Pt₂Ge (#157), Sb_{Pt} defect (10-fold site), substitution level 1/18 by PET-OMat-S (machine-learned potential) -> substitutional energy 0.90 eV
CoCu₂Al₄ (#12) by HSE06 -> average DOS within approximately ±0.2 eV of the Fermi level 0.308 states/eV per atom
Sc₂GaBN₄ (#1) by PBEsol (remark: doubtful: a reported test of magnetic order or of stability may not show what is said of it) -> volume per atom 11.7 Å³/atom
(311)-oriented Mg₂Si surface (#225), t_film = 22.9 Å by r2SCAN -> nearest-neighbor distance averaged over all atoms 2.665 Å, distance between the top and bottom atomic planes of the slab 21.46 Å, minimum interatomic distance 2.460 Å
Sr3Ir2Ga4 (C2/m), (010) surface, 8.9 Å film by PBEsol -> vacuum work function 3.33 eV
BaSrW₂O₈ (#82) by GW (G₀W₀@HSE06) -> computed band gap E_g 7.20 eV
(001)-oriented Hf₂IrPd surface (#12), t_film = 6.6 Å by SevenNet-0 (machine-learned potential) -> γ_surf 1.45 J/m^2
(101̄0)-oriented AgCrTe₂ surface (#166), t_film = 5.7 Å by r2SCAN -> vacuum work function 5.07 eV